Computed values

crystal  symmetry  functional  result  experiment
ZrTaC₂  R-3m, #166  r2SCAN  mass density 10.26 g/cm^3; energy relative to the most stable decomposition products -18 meV/atom; cohesive energy (E_coh) 8.12 eV per atom; total DOS at the Fermi energy 0.27 per eV per atom  -
Gd₂ZnTiO₆  P2₁/c, #14  r2SCAN  mass density 7.47 g/cm^3; energy relative to the most stable decomposition products 18 meV/atom; cohesive energy (E_coh) 6.37 eV per atom  -
zircon-type ZrSiO₄  -  r2SCAN  mass density 4.63 g/cm^3; energy relative to the most stable decomposition products -40 meV/atom; cohesive energy (E_coh) 7.04 eV per atom  density 4.7 g/cm³ (α)
Ti8ON3  Immm  r2SCAN  mass density 4.98 g/cm^3; energy relative to the most stable decomposition products 8 meV/atom; cohesive energy (E_coh) 6.14 eV per atom; total DOS at the Fermi energy 0.47 per eV per atom  -